RPBE predicts that Li2PtGa [No. 216] (remark: not checked against measurements) has a total Fermi surface area, summed over both spins of 33.9 Å⁻², a Fermi velocity averaged over the Fermi surface of 9.25 ×10⁵ m/s and a density of states at the Fermi level of 0.361 states/(eV atom). RPBE//rev-vdW-DF2 predicts that CCH2CHC adsorbed on the Ru(0001) surface (remark: the same calculation in rev-vdW-DF2 missed its lab check) has a ΔE_form (ref. CH4(g) and H2(g)) of 4.62 eV. ωB97M-V//ωB97X-D3(BJ) gives the gas-phase dissociative ionization e⁻ + PtMe2 → PtMe + CH3⁺ + 2 e⁻ (remark: not checked against measurements; includes a large, rough spin-orbit shift) a thermochemical threshold Eth(0 K) of 12.27 eV. RPBE//rev-vdW-DF2 gives the reaction Si2H6* → SiH3SiH2* + H* on Si-terminated CoSi2(111) precovered with 6.3 CH2CHCH2 per nm² (1.12 nm² cell) (remark: the surface itself rearranges; the search may have missed a lower arrangement of the layer; the barrier may be too low, as DFT didn't follow the whole path; a lower path may have been missed) an apparent activation energy relative to the gas-phase reactant of 2.82 eV. GGA-PBEsol predicts that interstitial oxygen in a stack of amorphous HfO2 sandwiched between TiN(111) electrodes with 5.2 more O atoms per nm² (1.3 Å from the outermost atomic plane of the electrode at interface 1, 8.6×10¹³ cm⁻²) (remark: one site in one model; the defect moves or rebonds away from this site; includes a wider rearrangement of the stack; the oxide holds a little charge at the Fermi level; only its sign was checked against measurements) has a change in electron barrier height, ΔΦB,n (positive = higher EWF) of 0.33 eV. LC-ωPBE-D3(BJ)/SMD//B3LYP-D4 gives the aqueous etch step in which acetic acid breaks the Sn-O bond of the SnO2 model cluster Sn(OH)3-OSn(OH)3 (1 M etchant, 3 more waters treated explicitly, bond from the metal to the incoming group forms first) (remark: this method missed its lab check; the change with temperature is unreliable; the metal has fewer neighbors than in many solids, so may react far more easily than its film; the metal may hold too few waters; ωB97M-V's barriers on metals are below measured ones; forms with a further bridge, which can be much lower, were left out) a base-10 logarithm of the per-bond Eyring rate in s⁻¹ at 80 °C and an etchant concentration of 1 mol L⁻¹ of 4.5. r²SCAN+rVV10 gives Ag adatom on a free-standing h-BN monolayer with a 21.8° 5-7 grain boundary with N-N bonds (at the site where it settles coming from above) (remark: this method missed its lab check) a height above the mid-plane of the sheet of 2.71 angstrom. LDA predicts that wurtzite-structure AlN containing 16.7 at.% calcium and 16.7 at.% titanium relative to total cations (σ = 0, monodomain, single SQS configuration, Al32Ca8Ti8N48) (remark: not checked against measurements) has an elastic stiffness coefficient c11 (Voigt notation) of 286 GPa, an elastic stiffness coefficient c12 (Voigt notation) of 140 GPa, an elastic stiffness coefficient c13 (Voigt notation) of 121 GPa, an elastic stiffness coefficient c33 (Voigt notation) of 230 GPa and an elastic stiffness coefficient c44 (Voigt notation) of 83 GPa. HISS gives O interstitial in low-density amorphous InGaZnO4 (5.24 g/cm³) (at a site where it rests at charge 0 as a peroxide ion, with O bonded to Zn at 1.96 Å, Zn at 2.10 Å, In at 2.23 Å, and O bonded to Zn at 2.01 Å, In at 2.32 Å) (remark: a learned potential made the glass; not checked against measurements, and a related check on crystals missed; a single hole may be bound too weakly; one site in one model) a defect correlation energy U_eff of -0.53 eV. r²SCAN predicts that S on As's site in zinc-blende AlAs [F-43m] (charge +1) has a d(S–Al) for the 4 closest Al atoms of 2.47 angstrom and a stretching force constant between sulfur and each of its 4 nearest aluminum atoms of 2.0 eV/Å². HSE06 on r²SCAN+rVV10 geometries gives Pbca-HfO2 (antipolar orthorhombic polymorph) (in-plane cell vectors of the polar phase's (111) plane scaled by +2% biaxial strain, own orientation of lowest energy) (remark: not checked against measurements) a calculated band gap of 5.89 eV. r²SCAN molecular dynamics predicts that the recoil ejection of Cu from the surface of adsorbate-free Cu(100) (single trajectory, 5.133 eV recoil of the topmost Cu atom along the outward surface normal, 8 Cu–Cu bonds to the substrate, cell area 1.01 nm², T = 0 K) (remark: may be off, as the trajectory didn't conserve energy well) has a sphere-integrated magnetic moment on the Cu after 14.52 fs of 0.00 μ_B, a sphere-integrated magnetic moment on the Cu after 26.84 fs of 0.00 μ_B, a sphere-integrated magnetic moment on the Cu after 43.21 fs of 0.00 μ_B, a sphere-integrated magnetic moment on the Cu after 61.96 fs of 0.00 μ_B, a sphere-integrated magnetic moment on the Cu after 80.26 fs of 0.00 μ_B and a sphere-integrated magnetic moment on the Cu after 106.56 fs of 0.00 μ_B.